Computed values

DFT-HSE06 run on Tl₄CdI₆ (P4/mnc, tetragonal) finished: calculated smallest valence-to-conduction band separation at the same k-point = 2.61 eV, calculated energy gap including spin-orbit interaction = 2.23 eV, calculated minimum vertical band gap in the presence of SOC = 2.23 eV; vs experimental value: band gap 2.8 eV (direct)